RPBE predicts that cubic ordered In0.25Al0.75As in P-43m (+2.25% [001] uniaxial strain, lateral dimensions fixed) has a CBM effective mass of 0.08 m₀.
GFN1-xTB (tight binding) gives hexagonal ordered W0.75Mo0.25S2 in P-6m2 (ε_biax = +1.2% in the (0001) plane) a CBM effective mass of 0.83 m₀.
PBEsol predicts that tetragonal Al2HfO6Sr in P4/mmm has a CBM effective mass of 0.55 m₀.
r2SCAN gives trigonal ordered In0.25Ga0.75N in P3m1 a CBM effective mass of 0.14 m₀.
PBE predicts that Ba2TiSnO6 in Pmm2 (-1.6% uniaxial strain along [001]) has a CBM effective mass of 0.34 m₀.
r²SCAN+rVV10 predicts that rhombohedral BiLi2O6V in R3 (lattice parameters set to Li2NbBiO6 values) (remark: doubtful) has a CBM effective mass of 0.76 m₀.
PBE gives MgZn4O5 in R3m (-1.5% biaxial strain in the (0001) plane) a CBM effective mass of 0.18 m₀.
r2SCAN gives hexagonal ordered W0.5Mo0.5SSe in P-6m2 a CBM effective mass of 0.63 m₀.
PBEsol predicts that GeSi3 in Cm (-0.5% uniaxial strain along [100]) has a CBM effective mass of 0.27 m₀.
r²SCAN+D3(BJ) gives tetragonal BiOBr in P4/nmm (+1.5% uniaxial strain along [100], other dimensions held) a CBM effective mass of 0.37 m₀.
revPBE gives trigonal ordered Ba0.5Sr0.5Mg2P2 in P-3m1 a CBM effective mass of 0.52 m₀.
PBE predicts that hexagonal K5NaSe3 in P-62m has a CBM effective mass of 0.26 m₀.
PBEsol gives rhombohedral B3GaN3Sb in R3m a CBM effective mass of 0.98 m₀.
r2SCAN gives cubic Hf2KLaO6 in Fm-3m a CBM effective mass of 3.66 m₀.
LDA gives Sc2Ge2Te5 in P-3m1 (-1% biaxial strain in the (11-20) plane) a CBM effective mass of 0.40 m₀.
GLLB-SC predicts that monoclinic ordered Hg0.5Zn0.5S in Cm (ε_biax = -0.8% in the (001) plane) has a CBM effective mass of 0.12 m₀.